DFT results

1. InAl3As4 (P-43m), Au_Al defect, chemically ordered alloy: DD-RSH-CAM d_NN(Au–As) at q = +1 2.52 Å, Au off-site displacement, q = +1 0.09 Å, d_NN(Au–As) at q = -2 2.54 Å, Au off-site displacement, q = -2 0.03 Å
2. indium gallium zinc oxide (P2/m), Zn_Ga–Li_Zn, Ga and Zn ordered in rows, charge +1, spin 3/2, about C1 symmetry, nucleus: O with 1 Ga at 1.92 Å, 1 Li at 2.00 Å and 1 Zn at 2.05 Å, 3.34 Å from the atom with the most spin: HSE06 ¹⁷O HFC principal value A_ii (lowest in magnitude) 24.6 MHz, principal component of A(¹⁷O) with the second-largest magnitude 25.1 MHz, ¹⁷O principal hyperfine coupling constant (largest in magnitude) -100 MHz, core-polarization contribution to the ¹⁷O isotropic hyperfine coupling constant 35.8 MHz
3. CH3* on Al/Rh-terminated RhAl(110) with Rh* preadsorbed at 15.8 nm⁻², surface cell area 1.01 nm²: optB88-vdW//rev-vdW-DF2 (remark: the same calculation in rev-vdW-DF2 missed its lab check on clean surfaces) chemisorption or physisorption energy (negative if bound) -2.26 eV, coverage-induced change in adsorption energy from the clean surface (positive if weaker) -0.43 eV
4. amorphous In-Zn oxide (In:Zn = 2:1), In atom (bonded to 5 O; 3.60 Å from the defect) at an O vacancy with one H 2.7 Å away (charge -1; as H on metal; the missing O was bonded to 3 In and 1 Zn; the metals nearest to the vacant site are In at 1.5 Å, In at 2.1 Å, Zn at 2.2 Å, In at 2.4 Å and In at 3.7 Å): r2SCAN (remark: such values missed their lab check, which had only other elements; a learned potential made the glass; it may ionize in a larger cell; metals trap two of the electrons, and in HSE06 such forms are almost never as stable as charge +1) ¹¹⁵In NMR quadrupolar coupling parameter C_Q 281 MHz, asymmetry parameter of the nuclear quadrupole interaction 0.46
5. N-decorated V_O near the interface between SiO2 and the polar Al0.25Ga0.75N surfaces, 1.0 Å into the a-SiO2 layer from interface 1 with the (0001) metal face of Al0.25Ga0.75N: HSE06 (remark: one site in one model) total spin magnetization in charge state +3 0.00 μ_B, distance from the N atom to its nearest bonded neighbor, O, in the +3 charge state 1.207 Å, IAO partial charge on N (charge state +3) -0.10 e
6. aqueous oxidation of the Si-Si bond of Si(AsH2)(SiH3)(OH)-SiH3 (a cluster model of silicon with arsenic) by H2O2, reactants plus 3 explicit H2O, etchant conc. 1 M, multistep oxidative route: PBE0-D3(BJ)/SMD//B3LYP-D4 (remark: this method missed its lab check; the change with temperature is unreliable) log10(k_Eyring/s⁻¹) per bond at 80 °C with 1 mol/L etchant -1.1
7. TiCl4 on N(CH3)2-covered C54 TiSi2(111) (Si-terminated, initially 3.7 N(CH3)2/nm²), surface cell area 1.36 nm²: RPBE//rev-vdW-DF2 (remark: the same calculation in rev-vdW-DF2 missed its lab check on clean surfaces; it binds differently on the clean surface) coverage-induced change in adsorption energy from the clean surface (positive if weaker) -0.72 eV
8. decomposition of CH3N(CH3)CH2C(CH3)O* into CH3N(CH3)CH2C(CH2)O* and H* over Ni/Si-terminated NiSi(010) (lattice constants ordered b < a < c): rev-vdW-DF2 (remark: not checked against measurements) reaction energy with each species adsorbed separately 0.51 eV